DFT results

formula	case	functional	remark	initial-state ΔBE(O 1s) vs. the O mean in the defect-free film [eV]	defect-induced initial-state shift in the O 1s binding energy of the same atom [eV]
amorphous In-Ga-Zn oxide (In:Ga:Zn = 5:1:6)	O atom (bonded to 2 In and 2 Zn; 3.93 Å from the defect) at an O vacancy with one H 2.6 Å away (charge -1; as H on metal; the missing O was bonded to 2 In and 2 Zn; the metals nearest to the vacant site are In at 1.6 Å, In at 1.9 Å, Zn at 2.6 Å, Zn at 2.7 Å and Zn at 2.9 Å)	r²SCAN	not checked against measurements; a learned potential made the glass; it may ionize in a larger cell; metals trap two of the electrons, and in HSE06 such forms are almost never as stable as charge +1; without the cell's charged background, about 0.2 eV higher per unit of positive charge; with the core hole its sign may differ	-0.20	-0.08
amorphous Ga-Zn mixed oxide with a molar Ga-to-Zn ratio of 2:1	O atom (neighbours Ga at 1.82 Å (which has 4 O), Ga at 1.92 Å (5 O), Ga at 1.94 Å (4 O); 2.7 Å from the defect) at an O vacancy (charge 0; the missing O was bonded to 2 Ga and 1 Zn; nearest metals Zn at 1.5 Å, Ga at 1.6 Å, Ga at 1.8 Å, Ga at 3.1 Å and Ga at 3.3 Å)	r²SCAN	not checked against measurements; a learned potential made the glass; with the core hole its sign may differ	0.00	-0.43